a-In2O3, O atom (bonded to 4 In; 3.36 Å from the defect) at interstitial H (charge +1; as a hydroxyl; nearest metals In at 2.5 Å, In at 2.6 Å, In at 2.7 Å, In at 2.8 Å and In at 3.0 Å) by LAK on r2SCAN geometries (remark: such values missed their lab check; a learned potential made the glass) => ¹⁷O quadrupole coupling constant (C_Q) -3.37 MHz
a-InGaZnO4, Zn atom (bonded to 5 O at 1.93 to 2.25 Å), pristine, quenched model 1 by r2SCAN with semicore states (remark: such values missed their lab check; a learned potential made the glass) => zinc-67 quadrupolar coupling C_Q -19.9 MHz
diamond cubic Si (space group Fd-3m), B on Si's site next to interstitial Fe, charge 0, spin 3/2, about C3v symmetry, nucleus: Si with 4 Si at 2.35 to 2.36 Å, 4.62 Å from the atom with the most spin, mean of 3 alike by DFT-HSE06 (remark: the isotropic part lacks core polarization) => Si-29 contact hyperfine constant -3.68 MHz, ²⁹Si dipolar hyperfine coupling T (A∥ = a_iso + 2T) -0.45 MHz
CF3COOH on an otherwise clean Ru(0001) surface, adsorbed as the whole molecule, 0.99 per square nanometre by r2SCAN+rVV10 (remark: this method missed its lab check) => adsorption energy E_ads (negative = exothermic) -1.41 eV